Computed values

formula	space group	system	method	remark	result
InGaZnO4	P2/m	vanadium substituting for Ga, Ga and Zn ordered in rows, charge 0, spin 1, about Cs symmetry, nucleus: Ga with 5 O at 1.87 to 2.15 Å, 3.09 Å from the atom with the most spin	hybrid DFT (HSE06)	the isotropic part lacks core polarization	principal ⁶⁹Ga hyperfine value (smallest in size) 46.2 MHz; principal ⁶⁹Ga hyperfine value (middle in size) 46.3 MHz; principal ⁶⁹Ga hyperfine value (largest in size) 49.8 MHz
Ta at the Σ7 (111) twist grain boundary in fcc Cu	-	one solute atom per 1.16 nm²	DFT (r2SCAN)	this method missed its lab check	segregation energy from a substitutional site in bulk Cu (negative if bound) (most stable site) -0.34 eV